Computed values

## (101) surface of α-cristobalite SiO2 with 4.9 Q³ silanols/nm², band of the O-H stretch of hydrogen-bonded OH bonded to Hf and Si (mixed with the O-H stretch of hydrogen-bonded OH bonded to Si; one mode per cell) at the reacting site after the step O-HfI3* + H2O → O-HfI2(OH)* + HI (earlier: HfI4 binds at O-H and loses I as HI), 1.6 nm² cell
r²SCAN+rVV10 results
remark: the product may have lower forms
d_avg of the bonds involved in the stretching mode: 0.980 Å
longitudinal interatomic force constant (Cartesian IFC) of the bond: 42.1 eV/Å²
proportion of the band due to the named motion: 72 %
H···O hydrogen-bond length: 2.10 Å

## a-Si3N4 with NH2 and NH surface densities of 4.3 and 4.3 nm⁻², band of the antisymmetric N-H stretch of NH2 bonded to Si (the lower in wavenumber of 2 such; one mode per cell) at the reacting site before the step N-H* + Hf(NMe2)4 → N-Hf(NMe2)3* + HNMe2, 1.2 nm² cell
rev-vdW-DF2 results
remark: one small patch, and a learned potential made the glass
d_avg of the bonds involved in the stretching mode: 1.023 Å

## otherwise Cl-passivated Si(001)-(2×1) surface, band of the Si-Si stretch of SiH bonded to two Cl and Si (mixed with the motion of the slab's own bonds; symmetric Si-Cl stretch of Cl bonded to Si; one mode per cell) at the reacting site after the step SiHCl3(g) → SiHCl2* + Cl* (at the two atoms of one dimer (bare Si and bare Si)), 2.4 nm² cell
rev-vdW-DF2 results
remark: the product may have lower forms
d_avg of the bonds involved in the stretching mode: 2.377 Å

## amorphous InGaZnO4 with 6.9 OH/nm², band of the O-H stretch of OH bonded to two Ga (one mode per cell) at the reacting site after the step O-GaMe2* + H2O → O-GaMe(OH)* + CH4 (earlier: GaMe3 binds at O-H and loses Me as CH4), 1.2 nm² cell
GGA-PBEsol results
remark: one small patch, and a learned potential made the glass; the product may have lower forms
d_avg of the bonds involved in the stretching mode: 0.972 Å